According to r2SCAN, F adatom on CsCl-type OsAl(110), one per surface cell (periodic surface cell of 102 Å²) (remark: the bare face reconstructs in this cell) has a d(Al–F), mean over bonds between added atoms and substrate of 1.67 angstrom.

At the r2SCAN level, fluorite PtAl2(110) with one adsorbed F atom per cell (148 Å² surface cell) shows a d(Al–F), mean over bonds between added atoms and substrate of 1.85 angstrom.

According to r2SCAN, CsCl-type RhAl(110) + 8.0 F/nm² (random deposition, annealed) (mean value from 2 model surfaces, 100 Å² per periodic surface cell) has a d(Al–F), mean over bonds between added atoms and substrate of 1.76 angstrom and a d(Rh–F), mean over bonds between added atoms and substrate of 2.37 angstrom.

According to r2SCAN, CsCl-type IrAl(110) + 7.9 F/nm² (random deposition, annealed) (mean value from 2 model surfaces, 101 Å² per periodic surface cell) has a d(Al–F), mean over bonds between added atoms and substrate of 1.83 angstrom and a d(Ir–F), mean over bonds between added atoms and substrate of 2.33 angstrom.